DFT results

optB88-vdW run on WMo₂Se₂Te₄ [P3m1], (0001) plane strained biaxially by +1% finished: strain energy = 2.515 meV/atom, average in-plane stress (tensile positive) = 1.539 GPa
r2SCAN+rVV10 run on stannic oxide [Pbca], (001) plane strained biaxially by +1.5% finished: strain energy = 5.363 meV/atom, average in-plane stress (tensile positive) = 4.343 GPa
rVV10 run on fluorite-type strontium chloride, uniaxially strained by -0.8% along [110] finished: strain energy = 0.175 meV/atom, axial stress under uniaxial loading (tensile positive) = -0.246 GPa
PET-MAD-S 1.6 (machine-learned potential) run on LaAg2Al2 [I4/mmm], +1.5% biaxial strain in the (110) plane, other dimensions held (remark: doubtful: it relaxed to a cell whose proportions differ from the given one's by over 8%) finished: strain energy = 4.860 meV/atom, average in-plane stress (tensile positive) = 2.397 GPa
r2SCAN+rVV10 run on wolframite-type MgMoO4 [P2/c], -2.4% biaxial strain in the (001) plane finished: strain energy = 10.76 meV/atom, average in-plane stress (tensile positive) = -6.909 GPa
HSE03 run on MgMnNi₄Au₂N₂ [I4/mmm], (100) plane strained biaxially by -2% (remark: not the ground state; doubtful) finished: strain energy = 8.823 meV/atom, average in-plane stress (tensile positive) = -5.930 GPa
GGA-PBEsol run on tungsten(VI) oxide [P-42₁m], (001) plane strained biaxially by +1.5% finished: strain energy = 2.976 meV/atom, average in-plane stress (tensile positive) = 1.955 GPa
DFT-LDA run on AgSnSb [F-43m], uniaxially strained by +2.25% along [001] finished: strain energy = 1.656 meV/atom, axial stress under uniaxial loading (tensile positive) = 1.188 GPa
BLYP run on β-HgS [F-43m], +0.5% uniaxial strain along [001] finished: strain energy = 0.031 meV/atom, axial stress under uniaxial loading (tensile positive) = 0.104 GPa
PET-OMAD-S (machine-learned potential) run on delta-NbNi₃, uniaxially strained by +1% along [010] finished: strain energy = 0.953 meV/atom, axial stress under uniaxial loading (tensile positive) = 2.575 GPa
r2SCAN+D3(BJ) run on Bi₃SbS₄Br₄ [P1], (100) plane strained biaxially by -1.2% finished: strain energy = 1.425 meV/atom, average in-plane stress (tensile positive) = -0.693 GPa
r2SCAN meta-GGA run on Mg2CdZnO4 [P4mm], -3% biaxial strain in the (001) plane finished: strain energy = 9.445 meV/atom, average in-plane stress (tensile positive) = -4.181 GPa